Simulation summary

Formula; System; Theory; Combined contribution of all gallium atoms to the net spin magnetisation [electrons]; Combined contribution of all indium atoms to the net spin magnetisation [electrons]; Combined contribution of all nitrogen atoms to the net spin magnetisation [electrons]
GaN; Va(Ga)–In(Ga) center, q = -2, S = 1/2, approximate Cs symmetry; hybrid DFT (HSE06); -0.01; -0.01; 1.02